{"formula": "amorphous mixed oxide of indium, gallium and zinc in the atomic proportions 1:3:6", "case": "O atom (bonded to 2 Ga and 1 Zn; 2.86 Å from the defect) at an O vacancy holding two H (charge +2; as one H on metal and a hydroxyl; the missing O was bonded to 1 In, 1 Ga and 1 Zn; nearest metals Ga at 2.1 Å, Zn at 2.5 Å, In at 2.7 Å, Zn at 3.3 Å and Ga at 3.5 Å)", "xc": "HSE06 on r²SCAN geometries", "remark": "such values missed their lab check; a learned potential made the glass", "nuclear quadrupole coupling constant C_Q of ¹⁷O [MHz]": 4.96}